According to DFT (PBEsol), A15 Zr3Sn (Pm-3n) has an average DOS within approximately ±0.4 eV of the Fermi level of 1.264 states/eV per atom. At the LAK level, Br substituting for Te (7-fold site) in Rh3Te2 (Cmcm) (25% Br) shows an average DOS within approximately ±0.4 eV of the Fermi level of 0.634 states/eV per atom. According to DFT (PBE), Pd on the Rh site in RhCd2 (No. 123) (-0.8% equibiaxial strain parallel to (001), Pd doping level 25%) has an average DOS within approximately ±0.4 eV of the Fermi level of 0.316 states/eV per atom. At the DFT (PBEsol) level, Ga on the Pt site in CoPtSi2 (No. 31) (on 1 of 8 sublattice sites) shows an average DOS within approximately ±0.4 eV of the Fermi level of 0.293 states/eV per atom. According to DFT (PBEsol), Nb2Si3C5 (No. 8) has an average DOS within approximately ±0.4 eV of the Fermi level of 0.487 states/eV per atom. At the PBE+D3(BJ) level, I substituting for Se (site 2 of 4) in 4H-NbSe2 (P-6m2) (1 in 24) (remark: doubtful) shows an average DOS within approximately ±0.4 eV of the Fermi level of 0.686 states/eV per atom. According to DFT (PBEsol), a neutral Ta vacancy (site 1 of 3) in Ta3NbSi4C8 (No. 156) (48-site supercell) has an average DOS within approximately ±0.4 eV of the Fermi level of 0.259 states/eV per atom. At the DFT (PBEsol) level, a neutral Si vacancy (6-fold site) in Pt2Si3 (P63/mmc) (30-atom cell) shows an average DOS within approximately ±0.4 eV of the Fermi level of 0.309 states/eV per atom. At the DFT (PBE) level, Ti2MnBe (Fm-3m) shows an average DOS within approximately ±0.4 eV of the Fermi level of 0.636 states/eV per atom. At the DFT-LDA level, O on the N site (site 1 of 2) in B3N2P (No. 156) (25% O-doped) shows an average DOS within approximately ±0.4 eV of the Fermi level of 0.071 states/eV per atom. At the DFT-LDA level, MgNi2O4 (I41/a) (remark: doubtful) shows an average DOS within approximately ±0.4 eV of the Fermi level of 0.581 states/eV per atom, a near-EF spin polarization of 72.46 % and a highest spin magnetic moment among all atomic sites of 0.709 Bohr magnetons. At the GFN1-xTB (tight binding) level, Sb on the Ge site (site 2 of 4) in Si8CGe7 (No. 38) (14.3% Sb-doped) shows an average DOS within approximately ±0.4 eV of the Fermi level of 0.157 states/eV per atom.